Task: estimate the r2SCAN result for substitutional Mg on the Ag site in KAgSiF$_{6}$ (space group P312) (on 1 of 6 sublattice sites).
Answer: mean dopant–neighbour distance over the 6 closest atoms 1.985 Å and per-atom volume change ΔV/V$_{0}$ -5.410 %